{"compound": "monoclinic HfO2(-111), initially bare, with 0.8 HBr per nm² added", "system": "recoil ejection of H from the surface, 1.31 nm² slab at 0 K, H launched along the outward normal from 0.39 Å below the top atom, 1 bond to substrate O", "method": "r2SCAN molecular dynamics", "remark": "not checked against measurements", "threshold recoil energy [eV]": 5.56, "ratio of the threshold recoil energy to the frozen-atom removal energy": 1.07}
{"compound": "slab of Si(100)-(2×1) with each dimer atom capped by one H and 1.7 caps per nm² subsequently exchanged for I", "system": "recoil ejection of SiI from the surface, whole SiI group kicked along the outward surface normal, 3 Si–Si bonds to the surface, group's Si atom 2.28 Å below the topmost atom, 1.18 nm² cell, 0 K", "method": "r2SCAN molecular dynamics", "remark": "this method missed its lab check on differences between elements' cohesive energies; a weaker kick already tears the group apart; the threshold for a recoil of one of its atoms alone could be quite different", "threshold recoil energy (at which the Si leaves as Si) [eV]": 30.4}
{"compound": "rearranged form of fluorinated wurtzite ZnO(10-10), with F", "system": "recoil ejection of O from the surface, velocity given to the O atom at 25° from the outward normal, random unshadowed azimuth, O-Zn bonds to the surface: 3, 1.73 Å beneath the highest atom, 1.34 nm² cell, T = 0 K", "method": "r2SCAN molecular dynamics", "remark": "not checked against measurements", "threshold recoil energy [eV]": 7.47, "ratio of the threshold recoil energy to the frozen-atom removal energy": 1.12}
{"compound": "initially clean Mo(110) with 1.2 N atoms added per nm²", "system": "recoil ejection of Mo from the surface, Mo kicked along the outward surface normal, bonded to the surface by 10 Mo-Mo and 1 Mo-N bonds, 1.10 Å beneath the topmost atom, 0.84 nm² supercell, T = 0 K", "method": "r2SCAN molecular dynamics", "remark": "this method missed its lab check on differences between elements' cohesive energies; it passes close to another atom", "threshold recoil energy [eV]": 9.39, "ratio of the threshold recoil energy to the frozen-atom removal energy": 1.31}
{"compound": "Ru(0001), with a full layer of H in fcc hollows", "system": "recoil ejection of RuH from the surface, whole RuH group kicked away from the surface along its normal, ligands shared with neighbours included, 9 Ru-Ru, 2 Ru-H and 2 H-Ru surface bonds, Ru 1.04 Å below the topmost atom, 1.01 nm² slab cell at 0 K", "method": "r2SCAN molecular dynamics", "remark": "this method missed its lab check on differences between elements' cohesive energies; it probably has to squeeze past another atom", "threshold recoil energy (at which the Ru leaves as Ru) [eV]": 8.41}
{"compound": "α-quartz SiO2(0001) with 9.7 geminal silanols per nm² after addition of 1.4 HF per nm²", "system": "recoil ejection of H2O from the surface, H2O kicked as a whole along the outward surface normal, no covalent bonds to the surface, H outermost, 1.44 nm² cell, 0 K", "method": "r2SCAN molecular dynamics", "remark": "not checked against measurements; may be off, as the trajectory didn't conserve energy well; the threshold for a recoil of one of its atoms alone could be quite different", "threshold recoil energy [eV]": 0.751, "ratio of the threshold recoil energy to the frozen-atom removal energy": 1.00}
{"compound": "initially clean Al(111) with 3.6 O atoms added per nm²", "system": "recoil ejection of O from the surface, topmost O, bonded to 3 Al atoms of the slab, initial velocity along the outward normal, 0.83 nm² supercell, T = 0 K", "method": "r2SCAN molecular dynamics", "remark": "this method missed its lab check on differences between elements' cohesive energies", "threshold recoil energy [eV]": 9.06, "ratio of the threshold recoil energy to the frozen-atom removal energy": 1.14}
{"compound": "β-Si3N4(10-10), initially bare, with 2 N replaced by 3 O at 6.0 per nm²", "system": "recoil ejection of SiO from the surface, whole-group outward normal kick of SiO (shared ligands counted), surface bonds 3 Si-O + 1 O-Si, Si depth 2.42 Å below the highest atom, 1.32 nm² cell at 0 K", "method": "r2SCAN molecular dynamics", "remark": "not checked against measurements; it probably has to squeeze past another atom; the threshold for a recoil of one of its atoms alone could be quite different", "threshold recoil energy [eV]": 28.3, "ratio of the threshold recoil energy to the frozen-atom removal energy": 1.64}